First-principles data

r²SCAN predicts that an O atom (bonded to 1 In and 3 Zn; 2.95 Å from the defect) at an O vacancy holding one H (charge -1; as H on metal; the missing O was bonded to 4 Zn; nearest metals Zn at 1.3 Å, Zn at 1.7 Å, Zn at 1.7 Å, Zn at 2.8 Å and In at 3.3 Å) in amorphous InZnO_x (In/Zn = 1/3) (remark: not checked against measurements; a learned potential made the glass; it may ionize in a larger cell; metals trap two of the electrons, and in HSE06 such forms are almost never as stable as charge +1; includes a lasting rearrangement of the glass; without the cell's charged background, about 0.2 eV higher per unit of positive charge; with the core hole its sign may differ) has an initial-state O 1s binding-energy shift (relative to its element's mean in the defect-free film) of -0.01 eV and an initial-state O 1s binding-energy shift (relative to the same atom without the defect) of -0.28 eV.
RPBE//rev-vdW-DF2 predicts that CHOH adsorbed on Mo(110) precovered with 10.7 O per nm² (1.12 nm² cell) (remark: the same calculation in rev-vdW-DF2 missed its lab check on clean surfaces; an adsorbed state may be short-lived; the layer has a lower arrangement that the search missed) has a change in adsorption energy from the clean surface (positive if weaker) of 0.39 eV.
PBE0-D3(BJ)/SMD//B3LYP-D4 gives oxidation by aqueous peracetic acid (PAA) of the Ge–Ge bond in germanium modeled as a GeHF₂–GeH₃ cluster (3 further explicit waters, etchant at 1 mol/L, multistep oxidation) (remark: this method missed its lab check; ωB97M-V's barriers for Ge and SiGe are far above those from measured etch rates) a Gibbs energy barrier at 25 °C (largest rise from the reactants or any minimum reached first) of 96.9 kJ/mol and a log10 of the Eyring rate per bond in s⁻¹ (25 °C, 1 mol/L of etchant) of -4.2.
PBE0-D3(BJ)/SMD//B3LYP-D4 predicts that Si-C bond oxidation by H₂O₂(aq) (low-k organosilicate, cluster model SiF₃-CH₃) (3 further explicit waters, etchant at 1 mol/L, multistep oxidation) (remark: this method missed its lab check; in ωB97M-V/SMD it lies below a neighboring minimum, so is no barrier from that side) has a Gibbs energy of the first transition state relative to the separated reactants (Si-O forms and H transfer, 25 °C) of 48.9 kJ/mol.